First-principles data

CaYPd4Al2 in P-6m2
functional: r2SCAN
ħω_p (intraband, unscreened): 5.41 eV
minimum Drude plasma frequency over polarization directions: 4.29 eV
lowest-energy plasmon: 11.87 eV
−ε1/ε2 at 633 nm: 0.85
opaque-surface solar absorptance α_sol: 33 %
visible transmittance T_vis at a film thickness of 10 nm: 51 %

tetragonal Al2BLaTc2 in P4/mmm
functional: r2SCAN
ħω_p (intraband, unscreened): 3.26 eV
minimum Drude plasma frequency over polarization directions: 3.18 eV
lowest-energy plasmon: 15.57 eV
−ε1/ε2 at 633 nm: 0.25
opaque-surface solar absorptance α_sol: 47 %
visible transmittance T_vis at a film thickness of 10 nm: 41 %

HfTi2Nb2 in P21/m
functional: r2SCAN
ħω_p (intraband, unscreened): 2.49 eV
minimum Drude plasma frequency over polarization directions: 2.22 eV
lowest-energy plasmon: 18.88 eV
−ε1/ε2 at 633 nm: 0.41
opaque-surface solar absorptance α_sol: 34 %
visible transmittance T_vis at a film thickness of 10 nm: 24 %

rhombohedral Al2Sr2Zn15 in R-3m
functional: r2SCAN
ħω_p (intraband, unscreened): 4.27 eV
minimum Drude plasma frequency over polarization directions: 4.17 eV
lowest-energy plasmon: 12.13 eV
−ε1/ε2 at 633 nm: 0.26
opaque-surface solar absorptance α_sol: 28 %
visible transmittance T_vis at a film thickness of 10 nm: 10 %

TiPd9Zn2 in P4/mmm
functional: r2SCAN
ħω_p (intraband, unscreened): 4.32 eV
minimum Drude plasma frequency over polarization directions: 3.17 eV
−ε1/ε2 at 633 nm: 0.24
opaque-surface solar absorptance α_sol: 35 %
visible transmittance T_vis at a film thickness of 10 nm: 15 %
hyperbolic bandwidth: 0.00 eV

BaPtSi3 in I4mm
functional: r2SCAN
ħω_p (intraband, unscreened): 4.66 eV
minimum Drude plasma frequency over polarization directions: 3.76 eV
lowest-energy plasmon: 14.45 eV
−ε1/ε2 at 633 nm: 0.06
opaque-surface solar absorptance α_sol: 43 %
visible transmittance T_vis at a film thickness of 10 nm: 36 %

hexagonal Nb2NiZn3 in P63/mmc
functional: r2SCAN
ħω_p (intraband, unscreened): 3.25 eV
minimum Drude plasma frequency over polarization directions: 3.17 eV
lowest-energy plasmon: 16.64 eV
−ε1/ε2 at 633 nm: 0.06
opaque-surface solar absorptance α_sol: 39 %
visible transmittance T_vis at a film thickness of 10 nm: 22 %

Zr6CON2 in R3
functional: r2SCAN
ħω_p (intraband, unscreened): 2.73 eV
minimum Drude plasma frequency over polarization directions: 2.50 eV
lowest-energy plasmon: 16.64 eV
opaque-surface solar absorptance α_sol: 49 %
visible transmittance T_vis at a film thickness of 10 nm: 37 %
hyperbolic bandwidth: 0.00 eV

cubic Zn22Zr in Fd-3m
functional: r2SCAN
ħω_p (intraband, unscreened): 3.64 eV
lowest-energy plasmon: 13.68 eV
−ε1/ε2 at 633 nm: 0.35
opaque-surface solar absorptance α_sol: 28 %
visible transmittance T_vis at a film thickness of 10 nm: 9 %
mean imaginary part of the interband dielectric function from 800 to 2500 nm: 68

tetragonal Cu2MgSc2 in P4/mbm
functional: r2SCAN
ħω_p (intraband, unscreened): 3.92 eV
minimum Drude plasma frequency over polarization directions: 3.45 eV
lowest-energy plasmon: 12.68 eV
−ε1/ε2 at 633 nm: 0.39
opaque-surface solar absorptance α_sol: 37 %
visible transmittance T_vis at a film thickness of 10 nm: 33 %

Ni12Sn3Sb in P4/mmm
functional: r2SCAN
ħω_p (intraband, unscreened): 2.19 eV
minimum Drude plasma frequency over polarization directions: 1.91 eV
lowest-energy plasmon: 16.61 eV
−ε1/ε2 at 633 nm: 0.68
opaque-surface solar absorptance α_sol: 35 %
visible transmittance T_vis at a film thickness of 10 nm: 28 %

hexagonal GaNb2V3 in P63/mmc
functional: r2SCAN
ħω_p (intraband, unscreened): 3.72 eV
lowest-energy plasmon: 19.73 eV
−ε1/ε2 at 633 nm: 0.08
opaque-surface solar absorptance α_sol: 37 %
visible transmittance T_vis at a film thickness of 10 nm: 18 %
hyperbolic bandwidth: 0.00 eV

tetragonal AlHfIr2 in P4/mmm
functional: r2SCAN
ħω_p (intraband, unscreened): 5.14 eV
minimum Drude plasma frequency over polarization directions: 1.97 eV
lowest-energy plasmon: 18.11 eV
opaque-surface solar absorptance α_sol: 45 %
visible transmittance T_vis at a film thickness of 10 nm: 34 %
hyperbolic bandwidth: 0.76 eV

tetragonal Al3AuGa4La2 in P-4m2
functional: r2SCAN
ħω_p (intraband, unscreened): 3.26 eV
minimum Drude plasma frequency over polarization directions: 1.87 eV
lowest-energy plasmon: 13.44 eV
−ε1/ε2 at 633 nm: 0.09
opaque-surface solar absorptance α_sol: 37 %
visible transmittance T_vis at a film thickness of 10 nm: 16 %

tetragonal PbPt5Si in P4/mmm
functional: r2SCAN
ħω_p (intraband, unscreened): 2.91 eV
minimum Drude plasma frequency over polarization directions: 2.70 eV
lowest-energy plasmon: 18.40 eV
−ε1/ε2 at 633 nm: 0.03
opaque-surface solar absorptance α_sol: 39 %
visible transmittance T_vis at a film thickness of 10 nm: 13 %

rhombohedral C2NTa4 in R-3m
functional: r2SCAN
ħω_p (intraband, unscreened): 4.95 eV
minimum Drude plasma frequency over polarization directions: 3.30 eV
opaque-surface solar absorptance α_sol: 42 %
visible transmittance T_vis at a film thickness of 10 nm: 21 %
mean imaginary part of the interband dielectric function from 800 to 2500 nm: 30

monoclinic AsP2Sc4Se in P2/m
functional: r2SCAN
ħω_p (intraband, unscreened): 3.87 eV
minimum Drude plasma frequency over polarization directions: 3.75 eV
lowest-energy plasmon: 17.97 eV
opaque-surface solar absorptance α_sol: 61 %
visible transmittance T_vis at a film thickness of 10 nm: 40 %
hyperbolic bandwidth: 0.00 eV

V8Ga in Fmmm
functional: r2SCAN
ħω_p (intraband, unscreened): 2.59 eV
lowest-energy plasmon: 19.63 eV
opaque-surface solar absorptance α_sol: 39 %
visible transmittance T_vis at a film thickness of 10 nm: 19 %
mean imaginary part of the interband dielectric function from 800 to 2500 nm: 56

tetragonal BaMgSrZn in P4mm
functional: r2SCAN
ħω_p (intraband, unscreened): 3.51 eV
minimum Drude plasma frequency over polarization directions: 2.69 eV
lowest-energy plasmon: 8.52 eV
−ε1/ε2 at 633 nm: 0.36
opaque-surface solar absorptance α_sol: 36 %
visible transmittance T_vis at a film thickness of 10 nm: 36 %

hexagonal Co3GeNb2 in P63/mmc
functional: r2SCAN
ħω_p (intraband, unscreened): 3.07 eV
minimum Drude plasma frequency over polarization directions: 2.46 eV
lowest-energy plasmon: 20.27 eV
−ε1/ε2 at 633 nm: 0.02
opaque-surface solar absorptance α_sol: 40 %
visible transmittance T_vis at a film thickness of 10 nm: 19 %

orthorhombic In2MgNi3 in Cmmm
functional: r2SCAN
ħω_p (intraband, unscreened): 5.89 eV
minimum Drude plasma frequency over polarization directions: 5.58 eV
lowest-energy plasmon: 12.66 eV
−ε1/ε2 at 633 nm: 0.17
opaque-surface solar absorptance α_sol: 41 %
visible transmittance T_vis at a film thickness of 10 nm: 42 %

orthorhombic Mg2Pt5Sb in Pbam
functional: r2SCAN
ħω_p (intraband, unscreened): 3.49 eV
minimum Drude plasma frequency over polarization directions: 3.20 eV
lowest-energy plasmon: 18.38 eV
−ε1/ε2 at 633 nm: 0.31
opaque-surface solar absorptance α_sol: 37 %
visible transmittance T_vis at a film thickness of 10 nm: 16 %

monoclinic Ni3PtTe8 in C2/m
functional: r²SCAN+rVV10
ħω_p (intraband, unscreened): 4.11 eV
minimum Drude plasma frequency over polarization directions: 3.87 eV
lowest-energy plasmon: 18.54 eV
−ε1/ε2 at 633 nm: 0.49
opaque-surface solar absorptance α_sol: 34 %
visible transmittance T_vis at a film thickness of 10 nm: 23 %

tetragonal BaTl2Y in P4/mmm
functional: r2SCAN
ħω_p (intraband, unscreened): 4.36 eV
minimum Drude plasma frequency over polarization directions: 3.05 eV
lowest-energy plasmon: 9.96 eV
−ε1/ε2 at 633 nm: 0.38
opaque-surface solar absorptance α_sol: 41 %
visible transmittance T_vis at a film thickness of 10 nm: 26 %

hexagonal AuCa3Ge2Sn3 in P-62m
functional: r2SCAN
ħω_p (intraband, unscreened): 4.58 eV
minimum Drude plasma frequency over polarization directions: 4.08 eV
lowest-energy plasmon: 12.91 eV
−ε1/ε2 at 633 nm: 0.13
opaque-surface solar absorptance α_sol: 40 %
visible transmittance T_vis at a film thickness of 10 nm: 22 %

La3As2Se in Immm
functional: r²SCAN+rVV10
ħω_p (intraband, unscreened): 3.69 eV
minimum Drude plasma frequency over polarization directions: 3.61 eV
lowest-energy plasmon: 1.21 eV
above-plasmon transparency window width: 0.51 eV
opaque-surface solar absorptance α_sol: 64 %
visible transmittance T_vis at a film thickness of 10 nm: 52 %

monoclinic InSeTe2Y4 in P2/m
functional: r²SCAN+rVV10
ħω_p (intraband, unscreened): 3.33 eV
minimum Drude plasma frequency over polarization directions: 2.99 eV
lowest-energy plasmon: 14.21 eV
opaque-surface solar absorptance α_sol: 58 %
visible transmittance T_vis at a film thickness of 10 nm: 45 %
hyperbolic bandwidth: 0.00 eV

cubic Rh2Sc in Fd-3m
functional: r2SCAN
ħω_p (intraband, unscreened): 3.62 eV
lowest-energy plasmon: 9.49 eV
−ε1/ε2 at 633 nm: 0.45
opaque-surface solar absorptance α_sol: 30 %
visible transmittance T_vis at a film thickness of 10 nm: 11 %
mean imaginary part of the interband dielectric function from 800 to 2500 nm: 62

orthorhombic La2Mg4NiRh in Amm2
functional: r2SCAN
ħω_p (intraband, unscreened): 3.31 eV
minimum Drude plasma frequency over polarization directions: 2.46 eV
lowest-energy plasmon: 11.47 eV
−ε1/ε2 at 633 nm: 0.10
opaque-surface solar absorptance α_sol: 40 %
visible transmittance T_vis at a film thickness of 10 nm: 23 %

tetragonal IrZn4 in I4/m
functional: r2SCAN
ħω_p (intraband, unscreened): 5.16 eV
minimum Drude plasma frequency over polarization directions: 4.89 eV
lowest-energy plasmon: 15.69 eV
opaque-surface solar absorptance α_sol: 43 %
visible transmittance T_vis at a film thickness of 10 nm: 21 %
hyperbolic bandwidth: 0.00 eV

tetragonal GaIn3La2Zn4 in P-4m2
functional: r2SCAN
ħω_p (intraband, unscreened): 4.73 eV
minimum Drude plasma frequency over polarization directions: 4.12 eV
lowest-energy plasmon: 12.30 eV
−ε1/ε2 at 633 nm: 0.12
opaque-surface solar absorptance α_sol: 40 %
visible transmittance T_vis at a film thickness of 10 nm: 20 %

monoclinic Ag5Au2Zn4 in C2/m
functional: r2SCAN
ħω_p (intraband, unscreened): 7.71 eV
minimum Drude plasma frequency over polarization directions: 7.03 eV
−ε1/ε2 at 633 nm: 2.8
opaque-surface solar absorptance α_sol: 17 %
visible transmittance T_vis at a film thickness of 10 nm: 38 %
hyperbolic bandwidth: 0.00 eV